formula & space group & functional & result \\
\hline
Tl2MgBrCl3 & Immm, no. 71 & r2SCAN+rVV10 & 6s orbital population per Tl atom (occupied states) 2.0; centroid of the occupied Tl 6s PDOS (E_VBM = 0) -3.26 eV; 6p orbital population per Tl atom (occupied states) 0.7; 4p orbital population per Br atom (occupied states) 5.5; centroid of the occupied Br 4p PDOS (E_VBM = 0) -2.01 eV; 3p orbital population per Cl atom (occupied states) 5.6 \\
Ag2(NH3)(N5)2 & P21/c, no. 14 & r2SCAN meta-GGA & 4d orbital population per Ag atom (occupied states) 9.8; centroid of the occupied Ag 4d PDOS (E_VBM = 0) -2.05 eV; 2p orbital population per N atom (occupied states) 2.8; centroid of the occupied N 2p PDOS (E_VBM = 0) -4.64 eV; 1s orbital population per H atom (occupied states) 0.4; centroid of the occupied H 1s PDOS (E_VBM = 0) -7.38 eV \\
MnCr2GeTe6 & R3 & r2SCAN+rVV10 & 3d orbital population per Mn atom (occupied states) 5.5; barycentre of the filled part of the Mn 3d band referenced to the Fermi energy -3.53 eV; 3d orbital population per Cr atom (occupied states) 4.9; barycentre of the filled part of the Cr 3d band referenced to the Fermi energy -2.33 eV; 4s orbital population per Ge atom (occupied states) 1.7; barycentre of the filled part of the Ge 4s band referenced to the Fermi energy -7.78 eV \\
C14H26N2O10 & P1, no. 1 & r2SCAN+rVV10 & 2p orbital population per N atom (occupied states) 3.3; centroid of the occupied N 2p PDOS (E_VBM = 0) -6.81 eV \\